Calculated properties

clean Si(001)-2×1, strained by −3.0% in its plane, reaction SiH3CH3(g) → SiH2CH3* + H* (dissociative adsorption) at the two atoms of one dimer (bare Si and bare Si), 2.22 nm² cell by rev-vdW-DF2//r2SCAN+rVV10 (remark: r2SCAN+rVV10 missed its lab check on barriers) -> E_a from the adsorbed state 0.39 eV, transition-state energy relative to the separated reactants -0.13 eV, reverse activation energy 1.94 eV
methylated amorphous SiO2 (a model of SiOCH), with 2.8 Si-CH3 and 1.4 OH per nm², carrying the product of O-H* + Ru(C6H6)(chd) → O-Ru(C6H6)(chd·H)*, reaction Ru(C6H6)(chd·H)* + H2 → RuH(C6H6)(chd·H)* + H* (with that H on an atom that held the fragment), 1.45 nm² cell by r2SCAN+rVV10 (remark: not checked against measurements; a lower path may exist; one patch of a glass that a learned potential made; the slab may have a lower form) -> activation barrier relative to the adsorbed state 1.29 eV, transition-state energy relative to the separated reactants 1.23 eV